DFT results

HfTaNb₄B₈ (space group C2/m, monoclinic) / SCAN (remark: doubtful: it includes the strain energy of another functional's geometry) / mixing enthalpy with respect to Immm HfNb₂B₄ and Immm TaNb₂B₄ -3.098 meV atom⁻¹